DFT results

Task: estimate the LAK ΔSCF on r2SCAN geometries result for an added O atom (bonded to 1 Al at 1.85 Å, 1 Hf at 2.02 Å and 2 Ti at 2.22 to 2.36 Å; 1.2 Å outside the electrode's outer plane) at interstitial O (1.2 Å outside the electrode's outer plane) in a stack of metal-insulator-metal stack (amorphous HfO2, Ti3AlC(001) electrodes) (remark: atoms' shifts narrowly missed their lab check; one small model of the interface; includes a wider rearrangement of the stack; the stack's own moments are left out; the oxide's binding energies are probably too high).
Answer: O 1s BE (vs. EF, calibrated to one measured line) 530.90 eV

Task: estimate the ωB97X-D3(BJ) result for the transition state of the gas-phase ligand exchange NbH3F2 + SiH4 → NbH4F + SiH3F (singlet path).
Answer: d(Si–F) of the forming bond 1.88 angstrom and Mayer bond index for the forming Si-F bond 0.58

Q: What does HSE06+D3(BJ)//r2SCAN+rVV10 give for a 4-atom Co cluster on bare α-MoO3(010) (lowest form found, unreacted with the surface) (remark: the same calculation in r2SCAN+rVV10 missed its lab check; an atom lies within the surface; may include a change of the surface itself; includes the cost of raising sunken adatoms to the surface; the program warned about an electronic state)?
A: The energy gain per atom on clustering of isolated adatoms (positive if clustering is favorable) is -0.62 eV.

Q: What does ωB97M-V/SMD//B3LYP-D4 give for the first-order saddle point in the aqueous H3O⁺ acid hydrolysis of the Zr-O bond of the Zr(OH)F2-OZr(OH)3 cluster modelling ZrO2 (3 further explicit waters, etchant at 1 mol/L, hydrolysis; at this point: Zr-O breaks)?
A: The Wiberg index of the scissile Zr–O bond to the leaving group is 0.06, the central Zr atomic charge (IAO) is 1.89 e and the q_IAO(leaving O) is -0.81 e.

Task: estimate the harmonic transition-state theory on r2SCAN+rVV10//rev-vdW-DF2 result for the reaction SiH3N(CH3)2* → N(CH3)2* + SiH3* on Si-terminated Mo3Si(110) precovered with 3.7 N(CH3)2 per nm² (lateral cell area: 1.35 nm²) (remark: the same calculation in rev-vdW-DF2 missed its lab check on clean surfaces' barriers; the layer rearranges into a higher form than its reference, and a lower one may exist; the search may have missed a lower arrangement of the layer; may be too fast, as any rise to the separated fragments isn't counted).
Answer: log10 kf(200 °C) in s⁻¹ -1.9, log10 kf(300 °C) in s⁻¹ 0.5 and log10 kf(400 °C) in s⁻¹ 2.2

Task: estimate the r2SCAN meta-GGA result for Hf at the coincidence interface of Cu(111) with Ta-terminated trigonal Ta2N(0001) (one solute atom per 0.72 nm², matched at 13:9 surface cells, rotated by 13.9°, Ta2N strained by -1.2% and -1.2%) (remark: not checked against measurements; an idealized interface, with no sites tried inside the Ta2N; the conductor would break within itself first).
Answer: free-surface segregation energy of a substitutional solute in bulk copper, segregated to the Ta2N fracture surface (negative if bound) 0.14 eV

Task: estimate the PBEsol on HSE06 geometries result for a Mg–Mg defect pair (Mg_Ga–Mg_Ga) in zinc-blende GaP (charge -1, spin 1/2, about C2v symmetry, nucleus: P with 3 Ga at 2.33 to 2.35 Å and 1 Mg at 2.48 Å, 3.89 Å from the atom with the most spin, mean of 2 alike) (remark: probably depends on the cell's size).
Answer: N↑ − N↓ in the atom's Voronoi cell 0.071 electrons

Task: estimate the HSE06 hybrid DFT result for vanadium (V, which isn't a vacancy) on B's site in Al7BN8 in Cm (an ordered alloy).
Answer: d_min(V–N), q = -1 2.10 angstrom and off-center displacement of V (charge state -1) 0.23 angstrom

Task: estimate the B3LYP-D4/C-PCM with no outer waters result for [Ce(C5H7O2)(OH)(H2O)6]2+ in water (tricapped trigonal prismatic, singlet, ligand bound by 2 carbonyl O; ligand, in any protonation state: acetylacetonate).
Answer: shortest bond length from Ce to the ligand's carbonyl O 2.272 Å, longest bond length from Ce to the ligand's carbonyl O 2.359 Å, cerium–hydroxide bond length 2.109 angstrom, length of the shortest Ce–OH₂ bond 2.532 angstrom and largest Ce–Ow bond distance 2.633 angstrom

Q: What does ωB97X-D3(BJ) give for gaseous Cr(CO)5(SMe2)⁺ (doublet, cation of: pentacarbonyl(dimethyl sulfide)chromium)?
A: The maximum net Hirshfeld spin population (α − β) on one metal-bound CO is 0.05 and the Hirshfeld spin population on the dimethyl sulfide ligand is 0.04.

Q: What does TASK give for Al2O3/GaN(0001) with F_N near the interface (4.7 Å inside GaN from interface 1, Al2O3/GaN on the (0001) Ga face) (remark: one site in one model; a metastable level in HSE06; the same calculation in HSE06 missed its lab check)?
A: The +2/+1 CTL relative to the GaN VBM is 2.58 eV and the +1/0 CTL relative to the GaN VBM is 2.11 eV.

Q: What does RPBE-D3//r2SCAN+rVV10 give for ZnEt2 adsorbed on bare diamond(100), with symmetric dimers (2×1) (molecular adsorption, coverage 0.99 nm⁻²) (remark: the same calculation in r2SCAN+rVV10 missed its lab check; at best metastable, as a reacted form is lower in r2SCAN+rVV10)?
A: The E_ads (negative for stable adsorption) is -0.90 eV.